We ran r²SCAN on H migration by the interstitial mechanism in Ti2AlN (P63/mmc) (at the highest saddle for diffusion in three dimensions, H next to 1 N) and found that its d_min(H-N) is 1.07 Å, its distance from H to the nearest ideal N lattice site is 0.97 Å and its H hop length is 4.08 Å.
When H_i diffusion in tantalum nitride (P-6m2) (at the highest saddle for diffusion along [001], H next to 1 N) is calculated with r²SCAN, the d_min(H-N) is 1.11 Å, the distance from H to the nearest ideal N lattice site is 1.12 Å and the H hop length is 2.89 Å.